Calculated properties

* a single Ag adatom on Si(111), with one Cl on each top Si atom: r2SCAN+rVV10 (remark: may depend on the cell and k-mesh) minimum adatom–Cl distance at the TS of the lowest-barrier hop 2.39 Å, z_TS − z_top(clean) for the lowest-barrier hop 0.33 Å, size of the adatom's Hirshfeld spin moment at the activated state of the easiest hop 0.00 μB